Computed values

K2WCl6 in Fm-3m by DFT-PBE => V/N 27.3 Å3/atom
WMo2 in I4/mmm by DFT-PBEsol => V/N 15.4 Å3/atom